DFT results

LDA run on VB3 in R-3m, (11-20) surface, 7.3-Å-thick slab (remark: doubtful: it includes the strain energy of another functional's geometry) finished: surface energy γ = 3.92 J m-2
optB88-vdW run on ordered AlP0.5As0.25Sb0.25 in Amm2, point defect Se_As, substituted fraction x = 1/6 (remark: doubtful: it includes the strain energy of another functional's geometry) finished: ΔE_sub = 0.25 eV
GGA-PBEsol run on zirconium(II) iodide (ZrI2), neutral point defect V_Zr in a sheet, 36-atom supercell finished: conduction band minimum below the vacuum level = 3.98 eV
HSE06+D3(BJ) run on TiSe5 in Cmcm, Bi substituting for Se (3-fold site), 3.33% Bi (remark: doubtful) finished: total magnetization of the cell = 0.000 μ_B, maximum site-projected spin moment = 0.008 μ_B
vdW-DF-cx run on ordered MnClBr0.5I0.5 in Cm, neutral point defect V_Cl (site 1 of 2), 24-atom supercell finished: total magnetization of the cell = 0.945 μ_B, maximum site-projected spin moment = 4.496 μ_B
WC run on ordered Mg0.25Cd0.125Zn0.625O in R3m, neutral point defect Cu_i, 48-atom simulation cell, with respect to the elemental phases (remark: doubtful: it includes the strain energy of another functional's geometry) finished: formation enthalpy = 2.12 eV
r2SCAN-L run on CsAgCl3 in I4/mmm, neutral point defect V_Cl (5-fold site), 40-atom supercell finished: D(E) averaged from about 0.4 eV below to about 0.4 eV above EF = 0.252 states/eV per atom
optPBE-vdW run on AuPd2InSn2 in P-3m1, (10-10) surface, 15.9 Å film (remark: doubtful: the cells may differ in a second way, such as a distortion that only some of them made, so their differences needn't come from the stated change) finished: work function φ = 4.73 eV